Calculated properties

compound; space group; system; theory; remark; result
TiTaCSi; R3m, #160; at 6 gigapascals; PW91; -; "average DOS within approximately ±0.2 eV of the Fermi level 0.572 states/eV per atom; ⟨v_F⟩ 4.458 10⁵ m/s"
C11b NbSi₂; I4/mmm, #139; -; r2SCAN meta-GGA; -; "average DOS within approximately ±0.2 eV of the Fermi level 0.287 states/eV per atom; ⟨v_F⟩ 7.342 10⁵ m/s"
TiSi; Cmmm; +4.5% biaxial strain in the (001) plane, other dimensions held; DFT (PBE); -; "average DOS within approximately ±0.2 eV of the Fermi level 0.664 states/eV per atom; strain energy per atom 45.76 meV atom⁻¹; mean in-plane stress σ_∥ (positive = tensile) 10.21 GPa"
Ni3Cu3Sn2; P-6m2; -; DFT-LDA; -; average DOS within approximately ±0.2 eV of the Fermi level 0.515 states/eV per atom
ordered Ta₀.₆Nb₀.₄C; C2/m, #12; (010) biaxial strain, ε = +2.4%; TPSS; -; average DOS within approximately ±0.2 eV of the Fermi level 0.342 states/eV per atom
PtTl₄; Im3̄m, #229; -; LAK; -; average DOS within approximately ±0.2 eV of the Fermi level 0.613 states/eV per atom
SiC; P6₃/mmc, #194; -; r2SCAN+rVV10; -; average DOS within approximately ±0.2 eV of the Fermi level 0.095 states/eV per atom
Ru₃Co₂Ga₅; R3̄m, #166; (0001) biaxial strain, ε = -1.5%; DFT (PBE); doubtful; average DOS within approximately ±0.2 eV of the Fermi level 0.533 states/eV per atom
PdAuSn₆Bi₂; P2, #3; (100) biaxial strain, ε = -1.2%; LAK; doubtful; average DOS within approximately ±0.2 eV of the Fermi level 0.348 states/eV per atom
ZrNbTa2Si4; Pmmm; at 9 GPa; DFT (PBEsol); -; average DOS within approximately ±0.2 eV of the Fermi level 0.457 states/eV per atom
BaAu5; P6/mmm; +4.5% uniaxial strain along [1-100], other dimensions held; DFT (PBEsol); doubtful: the k-mesh, or the interpolation on it, may be too coarse; average DOS within approximately ±0.2 eV of the Fermi level 0.446 states/eV per atom
shandite-type Ni₃Sn₂S₂; -; at 15 gigapascals; DFT (PBE); -; average DOS within approximately ±0.2 eV of the Fermi level 0.445 states/eV per atom
GaAlNSb; P3m1; -; r2SCAN meta-GGA; doubtful; "average DOS within approximately ±0.2 eV of the Fermi level 0.267 states/eV per atom; ⟨v_F⟩ 8.154 10⁵ m/s"
HfTa₂C₃; I4/mmm, #139; under uniaxial strain of -0.8% in the [100] direction; DFT (PBE); -; "average DOS within approximately ±0.2 eV of the Fermi level 0.293 states/eV per atom; strain energy per atom 1.055 meV atom⁻¹; σ (uniaxial, tension positive) -3.764 GPa"
L12 Pt₃Ga; Pm3̄m, #221; cell parameters taken from Pt₃Al; DFT (PBE); -; "average DOS within approximately ±0.2 eV of the Fermi level 0.636 states/eV per atom; ⟨v_F⟩ 3.441 10⁵ m/s"
CoPt₂NiSi₄; Pm, #6; at 1.5 gigapascals; DFT-LDA; -; average DOS within approximately ±0.2 eV of the Fermi level 0.294 states/eV per atom
TaWO4; Cmmm; -; DFT (PBE); -; average DOS within approximately ±0.2 eV of the Fermi level 0.431 states/eV per atom
MoSn2Te6; R-3; -; r2SCAN meta-GGA; -; average DOS within approximately ±0.2 eV of the Fermi level 0.575 states/eV per atom
WHfS₂Se₂; P3m1, #156; cell parameters taken from WMoS₂Se₂; r2SCAN+D3(BJ); -; average DOS within approximately ±0.2 eV of the Fermi level 0.201 states/eV per atom
CoPtNi; Imm2, #44; -; DFT (PBEsol); -; "average DOS within approximately ±0.2 eV of the Fermi level 0.953 states/eV per atom; ⟨v_F⟩ 3.225 10⁵ m/s; spin polarisation in the vicinity of the Fermi level -60.37 %; maximum local spin moment 1.825 μB"
rock salt NbC; Fm3̄m, #225; -; AM05; -; "average DOS within approximately ±0.2 eV of the Fermi level 0.368 states/eV per atom; ⟨v_F⟩ 8.089 10⁵ m/s"
FeCoNi; I4mm; -; DFT-LDA; -; "average DOS within approximately ±0.2 eV of the Fermi level 1.497 states/eV per atom; ⟨v_F⟩ 1.632 10⁵ m/s; spin polarisation in the vicinity of the Fermi level -71.70 %; maximum local spin moment 2.559 μB"
Ti₄AlInN₂; P6̄m2, #187; -; DFT (PBEsol); -; average DOS within approximately ±0.2 eV of the Fermi level 0.487 states/eV per atom
NbSiC2; R3m; -; DFT (PBE); -; "average DOS within approximately ±0.2 eV of the Fermi level 0.469 states/eV per atom; ⟨v_F⟩ 3.335 10⁵ m/s"
ZrAl3-type Pd3Tl; I4/mmm; +0.5% biaxial strain in the (110) plane; DFT-LDA; doubtful; average DOS within approximately ±0.2 eV of the Fermi level 0.331 states/eV per atom
Au6GaSi2; P-62m; -; DFT (PBEsol); doubtful; average DOS within approximately ±0.2 eV of the Fermi level 0.357 states/eV per atom
Sr₂TiRuO₆; P4/mmm, #123; at 2 gigapascals; DFT (PBE); doubtful; "average DOS within approximately ±0.2 eV of the Fermi level 0.363 states/eV per atom; spin polarisation in the vicinity of the Fermi level 5.42 %; maximum local spin moment 0.100 μB"
Zr3Nb2C5; I4/mmm; on the lattice of Ta3Nb2C5; WC; -; average DOS within approximately ±0.2 eV of the Fermi level 0.285 states/eV per atom
Pt₃Pb₂TeS; R3m, #160; (0001) biaxial strain, ε = -1.5%; DFT (PBE); -; "average DOS within approximately ±0.2 eV of the Fermi level 0.293 states/eV per atom; strain energy per atom 1.341 meV atom⁻¹; mean in-plane stress σ_∥ (positive = tensile) -0.590 GPa"
dhcp Cu; -; -; AM05; -; "average DOS within approximately ±0.2 eV of the Fermi level 0.304 states/eV per atom; ⟨v_F⟩ 10.43 10⁵ m/s"
HfMoN₂; P6̄m2, #187; at 9 gigapascals; LAK; -; "average DOS within approximately ±0.2 eV of the Fermi level 0.223 states/eV per atom; ⟨v_F⟩ 2.146 10⁵ m/s"
Pd5CoGe3; Amm2; -; r2SCAN+rVV10; -; average DOS within approximately ±0.2 eV of the Fermi level 0.466 states/eV per atom